{"compound": "(001)-oriented Ag2SrGeF8 surface", "space_group": "P2/m, no. 10", "system": "top layer a half-occupied layer of Ag, then F, from the bulk band edges", "method": "DFT (r2SCAN)", "electron affinity [eV]": 3.0}
{"compound": "(101)-oriented CuYS2 surface", "space_group": "Pnma, no. 62", "system": "top layer S, then Cu, from the bulk band edges", "method": "DFT (r2SCAN)", "electron affinity [eV]": 3.6}
{"compound": "(100)-oriented TlCs2Br5 surface", "space_group": "Pnma, no. 62", "system": "top layer Cs, then 3 Br, from the bulk band edges", "method": "hybrid DFT (HSE06)", "electron affinity [eV]": 4.3}
{"compound": "(201)-oriented ordered SrSe0.25S0.75 surface", "space_group": "C2/m, no. 12", "system": "top layer a half-occupied layer of Se, then Sr, from the bulk band edges", "method": "hybrid DFT (HSE06)", "electron affinity [eV]": 2.3}
{"compound": "(100)-oriented CaGeSiO5 surface", "space_group": "C2/c, no. 15", "system": "top layer O, then O and CaGeSiO, from the bulk band edges", "method": "hybrid DFT (HSE06)", "electron affinity [eV]": 2.4}
{"compound": "(010)-oriented Ba3P14 surface", "space_group": "P21/c, no. 14", "system": "top layer a half-occupied layer of Ba, then P, from the bulk band edges", "method": "DFT (r2SCAN)", "electron affinity [eV]": 2.1}
{"compound": "(101)-oriented AlBi2Se2BrCl4 surface", "space_group": "P-1, no. 2", "system": "top layer a half-occupied layer of Br, then Cl, from the bulk band edges", "method": "r2SCAN+rVV10", "electron affinity [eV]": 5.3}
{"compound": "(110)-oriented rock-salt cesium fluoride surface", "system": "top layer a half-occupied layer of CsF, then CsF, from the bulk band edges", "method": "DFT (r2SCAN)", "electron affinity [eV]": -0.3}